AlH2Cp adsorbed on Al-terminated D023-ZrAl3(110); rev-vdW-DF2 (remark: this method missed its lab check); formation energy (against AlH2Cp(g)): -2.47 eV; reaction energy of formation from solid aluminum, gaseous CH4 and gaseous H2: 4.11 eV
C replacing Si near the SiO2/4H-SiC interfaces on both polar faces (model 3), 5.1 Å into the amorphous SiO2 from interface 1, the Si face, (0001), of 4H-SiC against SiO2, at a site bonded to 4 O, Fermi level at the VBM of 4H-SiC, against graphite and Si; HISS (remark: one site in one model; includes a wider rearrangement of the stack; its depth differs with its charge; not checked against measurements); E_form(q = -2): 16.01 eV
Sc(N(CH3)2) adsorbed on Sc/Si-terminated ScSi(010) (axes c < a < b); r2SCAN+rVV10//rev-vdW-DF2 (remark: the same calculation in rev-vdW-DF2 missed its lab check); formation energy referenced to solid Sc and gas-phase CH4, NH3 and H2: 1.37 eV
silicon monovacancy near the interface of HfO2 with the (001) face of silicon, 0.3 Å into the Si from interface 2, the lower (001) face of Si against HfO2, at a site bonded to 2 O + 2 Si, Fermi level at the VBM of Si, against Si; DFT (r2SCAN) (remark: one site in one model; the defect moves or rebonds away from this site; includes a wider rearrangement of the stack; not checked against measurements); E_form(q = +1): 2.42 eV
Ir(cyclo[CH2CH2CHCHCH2CHCHCH])(MeCp) adsorbed on Ir(100); optB88-vdW//rev-vdW-DF2 (remark: the same calculation in rev-vdW-DF2 missed its lab check; an adsorbate's ring lies on the surface, and has nearly left its metal; close to its periodic image, so may depend on the cell's size); reaction energy of formation from solid iridium, gaseous CH4 and gaseous H2: 10.52 eV
hydrogen interstitial close to the amorphous Al2O3/amorphous InGa3Zn2O8 interface, site in a-InGa3Zn2O8 at 5.5 Å from interface no. 2, bound to 1 O in the +1 state and to 2 Ga in the -1 state, Fermi energy at the a-InGa3Zn2O8 valence band edge, vs. H2 molecules; DFT (r2SCAN) (remark: one site in one model; its depth differs with its charge; not checked against measurements); E_form(q = +1): -2.44 eV; E_form(q = -1): 2.91 eV
Rh(PF3)2 on Si-terminated MnP-type RhSi(011) (cell axes b < a < c) pre-covered with 12.6 Si/nm², surface cell area 1.58 nm²; rev-vdW-DF2 (remark: this method missed its lab check on clean surfaces; the search may have missed a lower arrangement of the layer); formation energy referenced to solid Rh and gas-phase HF, PH3 and H2: -5.53 eV; adsorption energy difference from the bare surface (positive if weaker): 0.19 eV
adsorbed H atom on the Si-terminated Mo3Si(110) surface precovered with 3.7 N(CH3)2/nm², surface cell area 1.35 nm²; rev-vdW-DF2 (remark: this method missed its lab check on clean surfaces; the search may have missed a lower arrangement of the layer); formation energy relative to H2(g): -0.12 eV; adsorption energy difference from the bare surface (positive if weaker): -0.03 eV
RhCl(CO) on Rh(100); optB88-vdW//rev-vdW-DF2 (remark: the same calculation in rev-vdW-DF2 missed its lab check); formation energy referenced to solid Rh and gas-phase CH4, H2O, HCl and H2: -0.12 eV
O vacancy near the interface of HfO2/SiO2 on Si(001) (model 2), 2.0 Å into the amorphous HfO2 from interface 3, the second interface of SiO2 with HfO2, at a site bonded to 3 Hf, Fermi level at the VBM of Si, against O2 molecules; DFT (r2SCAN) (remark: one site in one model; a nearby site is lower; a lower state of another sort isn't counted; not checked against measurements); E_form(q = +1): 6.27 eV
interstitial H near the interface of amorphous HfO2 on amorphous In2O3, 0.9 Å into the amorphous In2O3 from interface 1, bonded to 1 O at charge +1, bonded to 2 In at charge -1, Fermi level at the VBM of amorphous In2O3, against H2 molecules; DFT (r2SCAN) (remark: one site in one model; its depth differs with its charge; not checked against measurements); E_form(q = -1): 3.10 eV
amorphous indium zinc oxide (1:5 In:Zn) with one O replaced by Cl, replacing O that was bonded to Zn at 1.96, 1.99, 2.01 and 2.09 Å, Fermi energy at the conduction band edge, with respect to ½Cl2 and ½O2; DD-PBE0 (remark: a learned potential made the glass; not checked against measurements; one site in one model); E_form, charge state +1: 1.37 eV
hydrogen interstitial close to the amorphous La2O3/amorphous SiO2 interface, site 1.6 Å deep on the a-La2O3 side of interface 1, coordination 1 La + 1 O for q = +1, 3 La for q = -1, EF at the a-La2O3 VBM, chemical potential from molecular H2; HISS (remark: one site in one model; not converged with the cell's size; its depth differs with its charge; not checked against measurements); E_form(q = -1): 4.14 eV
COOH adsorbed on Ru(0001) with an Cl precoverage of 5.9 nm⁻², surface cell area 1.02 nm²; RPBE//rev-vdW-DF2 (remark: the same calculation in rev-vdW-DF2 missed its lab check on clean surfaces); reaction energy to form it from the gases H2O, CH4 and H2: 2.30 eV; adsorption energy difference from the bare surface (positive if weaker): 0.43 eV
Ru(chd) adsorbed on Al/Ru-terminated RuAl(110), chd: 1,3-cyclohexadiene; rev-vdW-DF2 (remark: this method missed its lab check); reaction energy of formation from solid ruthenium, gaseous CH4 and gaseous H2: 5.71 eV
an O vacancy near the interface of SiO2 on the polar faces of Al0.25Ga0.75N, 1.8 Å into the amorphous SiO2 from interface 2, the N face, (000-1), of Al0.25Ga0.75N against SiO2, at a site bonded to 1 Ga + 1 Si, Fermi level at the VBM of Al0.25Ga0.75N, against O2 molecules; hybrid DFT (HSE06) (remark: one site in one model; the defect moves or rebonds away from this site; not converged with the cell's size; not checked against measurements); E_form(q = +2): -0.51 eV; E_form(q = +1): 2.51 eV
SiH2CH3 adsorbed on Si/Ti-terminated Ti5Si3(0001); r2SCAN+rVV10//rev-vdW-DF2 (remark: the same calculation in rev-vdW-DF2 missed its lab check; run without spin, with rev-vdW-DF2's change with spin added; the program warned about an electronic state); reaction energy to form it from the gases CH4, SiH4 and H2: -2.06 eV
atomic P adsorbed on Pt(111); rev-vdW-DF2 (remark: this method missed its lab check); formation energy (reference species: PH3(g), H2(g)): -2.35 eV
an O vacancy near the interface of amorphous SiO2 on β-Ga2O3(-201), 6.1 Å into the β-Ga2O3 from interface 1, at a site bonded to 4 Ga, Fermi level at the VBM of β-Ga2O3, against O2 molecules; HISS (remark: one site in one model; not converged with the cell's size; not checked against measurements); E_form(q = +2): -2.67 eV
interstitial Ga near the interface of amorphous SiO2 on amorphous InGaZnO4 (model 2), 0.9 Å into the amorphous InGaZnO4 from interface 2, bonded to 5 O at charge +3, bonded to 3 O + 1 Si at charge +1, Fermi level at the VBM of amorphous InGaZnO4, against α-Ga; HISS (remark: one site in one model; not converged with the cell's size; its depth differs with its charge; a hybrid's energy for a metal is a doubtful reference; not checked against measurements); E_form(q = +2): -4.03 eV
Sn-on-Zn substitutional defect near the amorphous Al2O3/amorphous InGaZn4O7 heterointerface, 1.4 Å into the amorphous InGaZn4O7 from interface 2, at a site bonded to 4 O, Fermi level at the VBM of amorphous InGaZn4O7, against grey Sn and hcp Zn; DFT (r2SCAN) (remark: one site in one model; includes a wider rearrangement of the stack; not converged with the cell's size; not checked against measurements); E_form(q = +2): -1.31 eV
interstitial H near the interface of SiO2 on relaxed Si0.25Ge0.75(001), 0.4 Å into the Si0.25Ge0.75 from interface 1, bonded to 2 Si at charge +1, bonded to 1 Si at charge -1, Fermi level at the VBM of Si0.25Ge0.75, against H2 molecules; DFT (r2SCAN) (remark: one site in one model; not checked against measurements); E_form(q = +1): 0.83 eV; E_form(q = 0): 1.34 eV
near-interface H interstitial at Si3N4 on GaN(1-100), 1.3 Å into the amorphous Si3N4 from interface 2, bonded to 1 N at charge +1, bonded to 1 Si at charge -1, Fermi level at the VBM of GaN, against H2 molecules; hybrid DFT (HSE06) (remark: one site in one model; the H stays a proton, with its electrons on the stack's own atoms; not checked against measurements); E_form(q = 0): 1.82 eV
MoHCp2Cl adsorbed on Mo(110); r2SCAN+rVV10//rev-vdW-DF2 (remark: the same calculation in rev-vdW-DF2 missed its lab check; an adsorbate's ring lies on the surface, and has nearly left its metal; some starts fell apart, so it may be short-lived); formation energy referenced to solid Mo and gas-phase CH4, HCl and H2: 6.63 eV